Formula & Symmetry & Functional & Small-sphere absorption in water over the 400–700 nm range [μm²/μm³] & Small-sphere absorption in water over the 700–1350 nm range [μm²/μm³] \\
\hline
Ti$_4$PTe$_5$ & C2/m & DFT-r2SCAN & 15 & 5.8 \\